Computed values

Within r²SCAN, B₈N₃As₄Sb (space group #156) (remark: doubtful: the result may have an error that comes from the set-up or the analysis) is found to have a mean distance from the B site to its first shell of neighbours of 1.922 Å.

Within r²SCAN, InB₂NSb₂ (space group #8) is found to have a mean distance from the B site to its first shell of neighbours of 1.542 Å.

Within r²SCAN, InB₂NAsP (space group #6) (remark: doubtful: the result may have an error that comes from the set-up or the analysis) is found to have a mean distance from the B site to its first shell of neighbours of 1.944 Å.